Calculated properties

crystal  case  theory  remark  result
aqueous reaction Si(OH)₃-OH + H₃PO₄ (Si-O bond cleavage)  plus 3 explicit H2O, etchant conc. 1 M, proceeding associatively  ωB97M-V/C-PCM//B3LYP-D4  this method missed its lab check; the change with temperature is unreliable  log10 of the reaction rate per bond in 1/s from the Eyring equation at 80 °C with 1 M etchant 2.0; log10 of the reaction rate per bond in 1/s from the Eyring equation at 160 °C with 1 M etchant 2.0
aqueous cleavage of the Si-O bond of Si(CH3)-O at a corner of the cage Si4O6, whose other corners bear H (a cluster model of a low-k organosilicate) by HF2⁻  plus 3 explicit H2O, etchant conc. 1 M, proceeding associatively  r2SCAN-D4/SMD//B3LYP-D4  this method missed its lab check; the change with temperature is unreliable  log10 of the reaction rate per bond in 1/s from the Eyring equation at 80 °C with 1 M etchant 4.7